| Crystal | Symmetry | Case | Method | Remark | Result |
|---|---|---|---|---|---|
| orthorhombic SrHg(SCN)4 | I222, #23 | gap: HSE06, wavelength: 589, thickness: 500 | an independent-particle absorption spectrum (r2SCAN, shifted to HSE06's gap) | - | reciprocal dispersive power 12.5 |
| rhombohedral ScIn3Br6 (scandium indium bromide) | R-3, #148 | gap: HSE06, wavelength: 589, thickness: 500 | an independent-particle absorption spectrum (r2SCAN, shifted to HSE06's gap) | - | reciprocal dispersive power 9.4 |
| tetragonal tungsten tetrachloride oxide (WOCl4) | I4, #79 | - | an independent-particle absorption spectrum (r2SCAN+D4, shifted to HSE06's gap) | on HSE06's gap | reciprocal dispersive power 6.7 |
| monoclinic LaOS | C2/m, #12 | - | an independent-particle absorption spectrum (r2SCAN, shifted to G0W0's gap) | on G0W0's gap | reciprocal dispersive power 28.9; maximum theoretical power conversion efficiency (PCE) of a solar absorber layer 500 nm thick 0.0 %; absorption coefficient at 315 nm 0.00 per μm; birefringence Δn at 315 nm 0.310; index of refraction at 315 nm 2.45 |
| monoclinic K4TiSiS6 | Cm, #8 | gap: HSE06, wavelength: 589, thickness: 500 | an independent-particle absorption spectrum (r2SCAN, shifted to HSE06's gap) | - | reciprocal dispersive power 14.1 |
| rhombohedral lutetium orthoaluminate (LuAlO3) | R3c, #161 | - | r2SCAN with independent particles and HSE06's gap | - | reciprocal dispersive power 60.3 |
| triclinic Li2SeCl6 | P1, #1 | gap: HSE06, wavelength: 589, thickness: 500 | an independent-particle absorption spectrum (r2SCAN+rVV10, shifted to HSE06's gap) | - | reciprocal dispersive power 10.7 |
| orthorhombic GaTeCl | Pnnm, #58 | - | r2SCAN+D4 with independent particles and HSE06's gap | - | reciprocal dispersive power 10.1 |
| GaSbO4 | P21212 | gap: HSE06, wavelength: 532, thickness: 500 | an independent-particle absorption spectrum (r2SCAN, shifted to HSE06's gap) | - | reciprocal dispersive power 32.8 |
| YScO3 | R3c | - | r2SCAN with independent particles and HSE06's gap | - | reciprocal dispersive power 42.1 |
| Zn(HCO2)(OH) | Cc | gap: HSE06, wavelength: 589, thickness: 500 | an independent-particle absorption spectrum (r2SCAN, shifted to HSE06's gap) | - | reciprocal dispersive power 54.6 |
| CsLuF4 | Cmcm | gap: HSE06, wavelength: 589, thickness: 500 | an independent-particle absorption spectrum (r2SCAN, shifted to HSE06's gap) | - | reciprocal dispersive power 96.8 |
| rhombohedral AgInHfBr6 (silver indium hafnium bromide) | R3, #146 | gap: HSE06, wavelength: 589, thickness: 500 | an independent-particle absorption spectrum (r2SCAN, shifted to HSE06's gap) | - | reciprocal dispersive power 8.4 |
| Tl2TiF6 | P-3m1 | gap: HSE06, wavelength: 225, thickness: 500 | an independent-particle absorption spectrum (r2SCAN+rVV10, shifted to HSE06's gap) | - | reciprocal dispersive power 33.3 |
| BeWO4 | I41/amd | - | r2SCAN with independent particles and HSE06's gap | - | reciprocal dispersive power 18.3 |
| tetragonal Cs2CdI2Cl2 | I4/mmm, #139 | gap: HSE06, wavelength: 589, thickness: 500 | an independent-particle absorption spectrum (r2SCAN+rVV10, shifted to HSE06's gap) | - | reciprocal dispersive power 22.7 |
| trigonal AlGeO3 | P-31m, #162 | - | an independent-particle absorption spectrum (r2SCAN+rVV10, shifted to G0W0's gap) | - | reciprocal dispersive power 59.3; polarization-dependent absorption edge shift 0.80 eV; maximum theoretical power conversion efficiency (PCE) of a solar absorber layer 500 nm thick 0.0 %; absorption coefficient at 230 nm 0.00 per μm; birefringence Δn at 230 nm 0.109; index of refraction at 230 nm 1.89 |
| ThHf3O8 | P-42m | - | r2SCAN with independent particles and HSE06's gap | - | reciprocal dispersive power 49.0 |
| trigonal Al2WO6 (aluminum tungsten oxide) | P312, #149 | - | an independent-particle absorption spectrum (r2SCAN+rVV10, shifted to G0W0's gap) | - | reciprocal dispersive power 26.4; polarization-dependent absorption edge shift 0.19 eV; maximum theoretical power conversion efficiency (PCE) of a solar absorber layer 500 nm thick 0.0 %; absorption coefficient at 230 nm 64.48 per μm; birefringence Δn at 230 nm 0.403; index of refraction at 230 nm 2.84 |
| tetragonal chromium dichloride (CrCl2) | P42/mnm, #136 | gap: HSE06, wavelength: 589, thickness: 500 | an independent-particle absorption spectrum (r2SCAN+rVV10, shifted to HSE06's gap) | - | reciprocal dispersive power 14.3 |
| hexagonal actinium(III) chloride (AcCl3) | P63/m, #176 | gap: HSE06, wavelength: 589, thickness: 500 | an independent-particle absorption spectrum (r2SCAN, shifted to HSE06's gap) | - | reciprocal dispersive power 44.0 |
| rhombohedral Na3TlF6 (sodium thallium fluoride) | R3, #146 | gap: HSE06, wavelength: 589, thickness: 500 | an independent-particle absorption spectrum (r2SCAN+rVV10, shifted to HSE06's gap) | - | reciprocal dispersive power 49.0 |
| monoclinic CaThNb2O8 (calcium thorium niobium oxide) | C2, #5 | - | r2SCAN with independent particles and HSE06's gap | - | reciprocal dispersive power 35.2 |
| tetragonal Th3ZrO8 (thorium zirconium oxide) | I-42m, #121 | - | r2SCAN with independent particles and HSE06's gap | - | reciprocal dispersive power 45.9 |
| trigonal Ca2(O2)F2 | P-3m1, #164 | gap: HSE06, wavelength: 589, thickness: 500 | an independent-particle absorption spectrum (r2SCAN, shifted to HSE06's gap) | - | reciprocal dispersive power 70.0 |
| monoclinic antimony orthophosphate (SbPO4) | P21/m, #11 | - | an independent-particle absorption spectrum (r2SCAN, shifted to G0W0's gap) | - | reciprocal dispersive power 51.8; polarization-dependent absorption edge shift 0.00 eV; maximum theoretical power conversion efficiency (PCE) of a solar absorber layer 500 nm thick 0.0 %; absorption coefficient at 315 nm 0.00 per μm; birefringence Δn at 315 nm 0.121; index of refraction at 315 nm 1.85 |
| trigonal Tl2ZrF6 (thallium zirconium fluoride) | P-3m1, #164 | gap: HSE06, wavelength: 180, thickness: 500 | an independent-particle absorption spectrum (r2SCAN+rVV10, shifted to HSE06's gap) | - | reciprocal dispersive power 38.9 |